{"formula": "heterostructure of monolayer PtS2 on polar monolayer CuBiP2S6", "case": "√3×√3 on 1×1 cells, relative rotation 30°, lattice mismatch taken up by the polar layer, on switching its dipole from away from PtS2 to toward it", "xc": "r²SCAN+rVV10", "remark": "not checked against measurements", "change in total energy per unit area [meV/Å²]": -1.41, "change in electrostatic potential discontinuity (vacuum above the slab minus vacuum below it) [V]": 0.596, "change in the average electrostatic potential at the PtS2 atoms relative to that at the polar-layer atoms [V]": 0.331}
{"formula": "heterostructure of monolayer HfS2 on polar monolayer CuBiP2S6", "case": "√3×√3 on 1×1 cells, relative rotation 30°, lattice mismatch taken up by the polar layer, on switching its dipole from away from HfS2 to toward it", "xc": "optB86b-vdW", "remark": "not checked against measurements", "change in total energy per unit area [meV/Å²]": -1.05, "change in electrostatic potential discontinuity (vacuum above the slab minus vacuum below it) [V]": 0.605, "valence-band offset shift Δ[Ev(HfS2) − Ev(polar layer)] [eV]": -0.311, "change in the average electrostatic potential at the HfS2 atoms relative to that at the polar-layer atoms [V]": 0.340}
{"formula": "van der Waals heterostructure of monolayer MoSe2 on polar monolayer Ga2Se3 (α-In2Se3 structure)", "case": "2×2 on √3×√3R30° supercell, mismatch taken by the polar layer, difference toward-MoSe2 minus away-from-MoSe2 dipole", "xc": "rev-vdW-DF2", "remark": "not checked against measurements; sensitive to the choice of valence shells", "change in total energy per unit area [meV/Å²]": 1.19}
{"formula": "heterostructure of monolayer PtSe2 on polar monolayer CuGaP2Se6", "case": "√3×√3 on 1×1 cells, relative rotation 30°, lattice mismatch taken up by the polar layer, on switching its dipole from away from PtSe2 to toward it", "xc": "r²SCAN+rVV10", "remark": "not checked against measurements", "change in total energy per unit area [meV/Å²]": -1.54, "change in electrostatic potential discontinuity (vacuum above the slab minus vacuum below it) [V]": 0.738, "valence-band offset shift Δ[Ev(PtSe2) − Ev(polar layer)] [eV]": -0.265, "change in ΔEC (EC of PtSe2 minus EC of the polar layer) [eV]": -0.489, "change in the average electrostatic potential at the PtSe2 atoms relative to that at the polar-layer atoms [V]": 0.393}